DFT results

gas-phase dissociative electron attachment e⁻ + ZrCpH2 → ZrH2 + Cp⁻; ωB97M-V//ωB97X-D3(BJ) (remark: not checked against measurements); 0 K thermochemical threshold energy 2.93 eV
gas-phase DEA reaction InCl$_2$(NiPr$_2$) + e⁻ → InCl(NiPr$_2$) + Cl⁻; ωB97M-V//ωB97X-D3(BJ) (remark: not checked against measurements); 0 K thermochemical threshold energy 0.27 eV
gas-phase reaction B(SiMe3)3 → B(SiMe3)2 + SiMe3; a collision-limit estimate on ωB97M(2)//PBE0-D3(BJ) (remark: not checked against measurements); log10 of the upper-bound first-order rate constant (s⁻¹) in the high-pressure limit at 200 °C -17.7; log10 of the upper-bound first-order rate constant (s⁻¹) in the high-pressure limit at 300 °C -10.9; log10 of the upper-bound first-order rate constant (s⁻¹) in the high-pressure limit at 400 °C -6.2
low-density amorphous structure of InGaZnO$_4$ at 4.75 grams per cubic centimetre, O atom (bonded to 1 In and 3 Zn; 3.34 Å from the defect) at interstitial H (charge -1; as a hydroxyl; nearest metals In at 2.6 Å, Zn at 2.7 Å, In at 2.7 Å, Ga at 3.0 Å and Ga at 3.1 Å); HSE06 on r2SCAN geometries (remark: such values missed their lab check; a learned potential made the glass; metals trap two of the electrons, and in HSE06 such forms are almost never as stable as charge +1); ¹⁷O quadrupolar coupling constant C_Q 3.62 MHz
NH3 adsorbed on bare cubic TaN(100), distorted, coverage 0.65 per nm², intact; rev-vdW-DF2 (remark: the same calculation in r2SCAN+rVV10 missed its lab check; the thin slab distorts; the surface is metastable, as it has a lower form); electronic adsorption energy ΔE$_{ads}$, exothermic negative -1.33 eV
the gas-phase silylation MoOCl3 + Si2H6 → MoO(SiH3)Cl2 + SiH3Cl; transition-state theory with Eckart tunneling on PW6B95-D3(BJ)//ωB97X-D3(BJ) (remark: not checked against measurements); log₁₀[k$_∞$(100 °C)/(cm³ molec⁻¹ s⁻¹)] -26.3; log₁₀[k$_∞$(200 °C)/(cm³ molec⁻¹ s⁻¹)] -24.0; log₁₀[k$_∞$(300 °C)/(cm³ molec⁻¹ s⁻¹)] -22.5; log₁₀[k$_∞$(400 °C)/(cm³ molec⁻¹ s⁻¹)] -21.4
bare (0001) face of cobalt, reaction [C6H5N]H* + CoCp2 → [C6H5N]Co(C5H5)* + CpH (CoCp2 = bis(cyclopentadienyl)cobalt) at a full inhibitor layer of aniline (bound by aniline → C6H6N* + ½ H2; 2.0 per nm²), less one molecule per cell,, 1.47 nm² cell; r2SCAN+rVV10 (remark: not checked against measurements; a structure isn't fully relaxed; from a constrained structure, not a true saddle); energy of the transition state with respect to the separated reactants 1.98 eV; activation barrier relative to the adsorbed state 3.00 eV
gas-phase reaction GeH3(CF3) → GeH2(CF3) + H; a collision-limit estimate on r2SCAN-D4//PBE0-D3(BJ) (remark: not checked against measurements); log10 of the upper-bound first-order rate constant (s⁻¹) in the high-pressure limit at 200 °C -20.9; log10 of the upper-bound first-order rate constant (s⁻¹) in the high-pressure limit at 300 °C -14.2; log10 of the upper-bound first-order rate constant (s⁻¹) in the high-pressure limit at 400 °C -9.5